First-principles data

formula, theory, remark, E_seg relative to the most stable bulk Ru site (negative = bound) [eV]
Sc diffusing along the (11-22)[1-100] STGB of hcp Ru, DFT-r2SCAN, this method missed its lab check, -0.53